According to PBE0-D3(BJ)//ωB97X-D3(BJ), the gas-phase DEA reaction SbF2Cl + e⁻ → SbF2⁻ + Cl (remark: not checked against measurements) has a thermodynamic threshold (T = 0 K) of 2.27 eV.
At the PBE0-D3(BJ)//ωB97X-D3(BJ) level, the gas-phase DI channel e⁻ + CrO2I2 → 2e⁻ + CrOI2⁺ + O (remark: not checked against measurements; the double hybrid and the other functionals disagree; a ground state's spin is unsure) shows a thermodynamic threshold (T = 0 K) of 13.18 eV.
According to CCSD(T)//ωB97X-D3(BJ), the gas-phase ion-pair formation e⁻ + V(O)Me2 → VMe2⁺ (rearranged) + O⁻ + e⁻ (remark: not checked against measurements; some of this molecule's thresholds have a large triples correction) has a thermodynamic threshold (T = 0 K) of 12.11 eV.
At the ωB97M-V//ωB97X-D3(BJ) level, the gas-phase dissociative electron attachment e⁻ + MnMe(CO)2 → MnMe(CO)⁻ + CO (remark: not checked against measurements; spin-contaminated) shows a thermodynamic threshold (T = 0 K) of -0.23 eV.
According to ωB97M-V//ωB97X-D3(BJ), the gas-phase dissociative electron attachment e⁻ + Ru(allyl)Br(CO)3 → Ru(allyl)Br(CO)2⁻ + CO (remark: not checked against measurements) has a thermodynamic threshold (T = 0 K) of -0.57 eV.
At the B2GP-PLYP-D3(BJ)//ωB97X-D3(BJ) level, the gas-phase electron-impact dissociative ionization RhCl(PF3) + e⁻ → Cl⁺ + Rh(PF3) + 2e⁻ (remark: not checked against measurements; a ground state's spin is unsure) shows a thermodynamic threshold (T = 0 K) of 15.90 eV.
At the CCSD(T)//ωB97X-D3(BJ) level, the gas-phase DI channel e⁻ + BrF3 → 2e⁻ + BrF2⁺ + F (remark: not checked against measurements) shows a thermodynamic threshold (T = 0 K) of 12.81 eV.
At the B2GP-PLYP-D3(BJ)//ωB97X-D3(BJ) level, the gas-phase dissociative electron attachment e⁻ + RhCl(OH) → Rh(OH) + Cl⁻ (remark: not checked against measurements) shows a thermodynamic threshold (T = 0 K) of -0.05 eV.
At the r²SCAN-D4//ωB97X-D3(BJ) level, the gas-phase ion-pair formation e⁻ + AlMe2(NH3) → AlMe2⁻ + NH3⁺ + e⁻ (remark: not checked against measurements) shows a thermodynamic threshold (T = 0 K) of 10.10 eV.
According to PBE0-D3(BJ)//ωB97X-D3(BJ), the gas-phase dissociative ionization e⁻ + AlMe2(SMe) → AlMe(SMe)⁺ + CH3 + 2 e⁻ (remark: not checked against measurements) has a thermodynamic threshold (T = 0 K) of 9.90 eV.
According to ωB97M-V//ωB97X-D3(BJ), the gas-phase ion-pair formation e⁻ + NEtMe2 → NEtMe⁺ (rearranged) + CH3⁻ + e⁻ (parent molecule: ethyldimethylamine) (remark: not checked against measurements) has a thermodynamic threshold (T = 0 K) of 8.37 eV.
According to CCSD(T)//ωB97X-D3(BJ), the gas-phase ion-pair formation e⁻ + Ni(OAc) → Ni⁺ + OAc⁻ + e⁻ (remark: not checked against measurements) has a thermodynamic threshold (T = 0 K) of 8.62 eV.